{"compound": "Zr(HPO3)2 (zirconium phosphite)", "space_group": "No. 164", "method": "r2SCAN+rVV10", "magnetic moment per atom [μB per atom]": 0.00}
{"compound": "ordered Cs0.5Na0.5", "space_group": "No. 227", "method": "r2SCAN+rVV10", "magnetic moment per atom [μB per atom]": 0.00}
{"compound": "InSbO4 (indium antimonate)", "space_group": "No. 65", "method": "r2SCAN+rVV10", "magnetic moment per atom [μB per atom]": 0.00}
{"compound": "YHSe", "space_group": "P-6m2", "method": "r2SCAN+rVV10", "magnetic moment per atom [μB per atom]": 0.00}
{"compound": "Cs3LuAs2", "space_group": "No. 49", "method": "r2SCAN+rVV10", "magnetic moment per atom [μB per atom]": 0.00}
{"compound": "RbBa2Pt", "space_group": "No. 156", "method": "r2SCAN+rVV10", "magnetic moment per atom [μB per atom]": 0.00}
{"compound": "ScZrSb", "space_group": "I4/mmm", "method": "r2SCAN+rVV10", "remark": "the magnetic order is undecided", "magnetic moment per atom [μB per atom]": 0.00}
{"compound": "Cu2CdI4", "space_group": "No. 121", "method": "optB86b-vdW", "magnetic moment per atom [μB per atom]": 0.00}
{"compound": "LiRaPt2Al2", "space_group": "No. 194", "method": "r2SCAN+rVV10", "magnetic moment per atom [μB per atom]": 0.00}
{"compound": "ThP2", "space_group": "No. 225", "method": "r2SCAN+rVV10", "remark": "the magnetic order is undecided", "magnetic moment per atom [μB per atom]": 0.00}
{"compound": "NpAuPb", "space_group": "F-43m", "method": "r²SCAN", "magnetic moment per atom [μB per atom]": 0.00}
{"compound": "CuNb3PS4", "space_group": "No. 25", "method": "r²SCAN", "magnetic moment per atom [μB per atom]": 0.00}
{"compound": "NaScS2", "space_group": "No. 166", "method": "r²SCAN", "magnetic moment per atom [μB per atom]": 0.00}
{"compound": "WOS2", "space_group": "No. 31", "method": "r2SCAN+D4", "magnetic moment per atom [μB per atom]": 0.00}
{"compound": "Sc2CBr2", "space_group": "No. 166", "method": "r2SCAN+rVV10", "magnetic moment per atom [μB per atom]": 0.00}
{"compound": "Ba2CaAl2Si2", "space_group": "Immm", "method": "GGA-PBE", "magnetic moment per atom [μB per atom]": 0.00}